First-principles data

We ran PBE0-D3(BJ) on the gas-phase reaction CoI(CO)4 → Co(CO)4 + I and found that its initial-state Co-I bond length for the ligand that is lost is 2.583 Å, its total Wiberg-Mayer bond order to the leaving ligand is 0.50, its k_rel (relaxed force constant) of the bond undergoing dissociation is 135 N/m, its Q_Bader(L), L = leaving ligand, reactant geometry is -0.29 e and its vertical electronic dissociation energy (unrelaxed fragments) is 196 kJ/mol.